Computed values

Gd2YN3 (space group P-3m1, No. 164) by DFT-r2SCAN → mean Bader basin volume (Gd) 15.1 Å³, mean Bader basin volume (Y) 13.2 Å³, mean Bader basin volume (N) 15.8 Å³
AgPdGaO4 (space group Imma) by DFT-r2SCAN → mean Bader basin volume (Ag) 18.6 Å³, mean Bader basin volume (Pd) 11.9 Å³, mean Bader basin volume (Ga) 7.4 Å³, mean Bader basin volume (O) 11.3 Å³
NdAg2Si2 (space group I4/mmm, No. 139) by DFT-r2SCAN → mean Bader basin volume (Nd) 20.0 Å³, mean Bader basin volume (Ag) 19.1 Å³, mean Bader basin volume (Si) 18.7 Å³
Na2MgS2 (space group Ibam, No. 72) by DFT-r2SCAN → mean Bader basin volume (Na) 10.3 Å³, mean Bader basin volume (Mg) 6.1 Å³, mean Bader basin volume (S) 42.6 Å³
LiSrTeBr (space group R-3m, No. 166) by r2SCAN+rVV10 → mean Bader basin volume (Li) 4.1 Å³, mean Bader basin volume (Sr) 20.1 Å³, mean Bader basin volume (Te) 56.8 Å³, mean Bader basin volume (Br) 42.2 Å³
K2LiAl3F12 (space group R-3m, No. 166) by DFT-r2SCAN → mean Bader basin volume (K) 22.9 Å³, mean Bader basin volume (Li) 3.0 Å³, mean Bader basin volume (Al) 3.0 Å³, mean Bader basin volume (F) 14.6 Å³
Hf2ZrNiPd3As4 (space group Pm, No. 6) by DFT-r2SCAN → mean Bader basin volume (Hf) 13.8 Å³, mean Bader basin volume (Zr) 13.8 Å³, mean Bader basin volume (Ni) 13.6 Å³, mean Bader basin volume (Pd) 18.3 Å³, mean Bader basin volume (As) 20.9 Å³
Zn (space group C2/m, No. 12) by DFT-r2SCAN → mean Bader basin volume (Zn) 14.4 Å³
NiPS3 (space group R-3) by r2SCAN+rVV10 → mean Bader basin volume (Ni) 10.5 Å³, mean Bader basin volume (P) 11.2 Å³, mean Bader basin volume (S) 23.6 Å³
CaFeAuP (space group P4/nmm, No. 129) by DFT-r2SCAN → mean Bader basin volume (Ca) 13.5 Å³, mean Bader basin volume (Fe) 11.9 Å³, mean Bader basin volume (Au) 25.3 Å³, mean Bader basin volume (P) 24.2 Å³
Y4Mn7Ge6 (space group Im-3m, No. 229) by DFT-r2SCAN → mean Bader basin volume (Y) 15.3 Å³, mean Bader basin volume (Mn) 15.5 Å³, mean Bader basin volume (Ge) 23.4 Å³
Ba4CaH10 (space group R-3m) by DFT-r2SCAN → mean Bader basin volume (Ba) 28.9 Å³, mean Bader basin volume (Ca) 15.4 Å³, mean Bader basin volume (H) 15.9 Å³